First-principles data

Crystal & System & Functional & Remark & Result \\
\hline
perovskite phase of CaTiO3 & (110) film at +2% biaxial strain, space group Pna21, pseudocubic axes a ≤ b & PBEsol on r2SCAN+rVV10 geometries & not checked against measurements & mean Born effective charge Z*aa of O -3.10 e; mean O BEC along b -3.10 e; mean Z*cc(O) -2.91 e \\
C on S's site beside C on S's site in the same plane in free-standing monolayer 2H-MoS2 & - & dielectric-dependent range-separated hybrid r2SCAN & - & lowest-energy charge state for a mid-gap Fermi level 0.00 e; highest thermodynamically stable charge state 1 e; most negative stable charge state -1 e \\